DFT results

- SrTiSi₂O₇ (space group Cmcm), Mo at the Ti position (MoTi), site fraction 1/4: hybrid DFT (HSE06) theoretical widest gap near the Fermi level 3.488 eV, theoretical gap between filled and empty levels 2.295 eV
- CuH₃NCl (space group I2₁3), neutral missing H atom (VH), supercell of 48 atoms: DFT (r2SCAN) theoretical widest gap near the Fermi level 2.257 eV, theoretical gap between filled and empty levels 0.290 eV